SnGeSb2Te5(010) surface [Cm], 12.4 Å thick; MS2; EA 4.02 eV
Ga3Al2InN6 [P31m]; SevenNet-0+D3(BJ) (machine-learned potential); longitudinal sound velocity vl (polycrystalline) 7.446 km s⁻¹; shear sound speed (polycrystalline) 4.055 km s⁻¹; Debye temperature (elastic) 593.4 K
Li3Al2(0001) surface [R-3m], 14.1 Å thick; GGA-PBE; calculated energy gap 0.00 eV
TaVMoO8, two-dimensional (2D) nanosheet; HSE (remark: doubtful); EA 7.20 eV
lead monotelluride(010) surface [P6_3/mmc], 15.5 Å thick; revTPSS; E_vac − E_VBM 4.73 eV [measured: PbTe (Fm-3m): ionisation energy 5 eV (photoemission threshold)]
vanadium(V) oxide arsenate [P-1], two-dimensional (2D) nanosheet, 2 monolayers; LDA+U; calculated energy gap 1.57 eV
zinc-blende hafnium(IV) carbide, neutral vacancy on the Hf sublattice (VHf), calculated in a cell of 32 atoms; GGA-PBE (remark: doubtful: the moment doesn't fit the electron count, so bands are partly filled on this k-mesh); calculated HOMO-LUMO gap 0.000 eV
HgCdTe2 [Fdd2]; GGA-PBEsol; lattice constant a 9.205 Å; unit-cell edge length b 9.209 Å; lattice parameter c 13.00 Å; crystallographic density Dx 6.848 g cm⁻³; average distance from each atom to its closest neighbor 2.815 Å; average distance from Hg to its 4 nearest neighbors 2.821 Å
Nb4AsP3 [C2], Si substituting for P (site 1 of 2), 16.7% Si; DFT-LDA (remark: doubtful: the average over energy may be far from the value at the Fermi level itself, and can even change the other way); density of electronic states g(E) within roughly 0.4 eV on either side of the Fermi level 0.381 states/eV per atom
GaAl3As4(010) surface [Cm], 6.0 Å thick; DFT-LDA; E_vac − E_VBM 5.61 eV
C15 ZrMo2 [Fd-3m], Ni substituting for Mo, 1 in 16; GGA-PBE (remark: doubtful: it includes the strain energy of another functional's geometry); ΔE_sub 0.30 eV
RbKSn2O3 [R-3m]; PBE+D3(BJ) (remark: doubtful: the cell and its end members may not have kept one structure); enthalpy of mixing ΔH_mix from the R-3m end members K2Sn2O3 and Rb2Sn2O3 3.801 meV/atom
MoP [P-6m2], (11-20) surface, 8.0 Å film; GGA-PBEsol; vacuum work function 4.59 eV
θ-Al2Cu(101) surface, 3.8 Å thick; r²SCAN; calculated energy gap 0.00 eV [measured: bulk Al2Cu (Al2Cu type, I4/mcm): band gap 0 eV (a metal, no gap)]
Ge3SiO8 [P2], In on the Ge site (InGe) (site 1 of 3), substituted fraction x = 1/6; HSE; calculated width of the largest electronic gap close to EF 3.233 eV; calculated HOMO-LUMO gap 0.609 eV; total spin magnetic moment of the cell 1 μ_B; maximum atom-resolved spin moment 0.322 μ_B
TaMoSSe3 [P3m1], neutral vacancy on the Mo sublattice (VMo), calculated in a cell of 24 atoms; optB88-vdW; density of electronic states g(E) within roughly 0.4 eV on either side of the Fermi level 0.678 states/eV per atom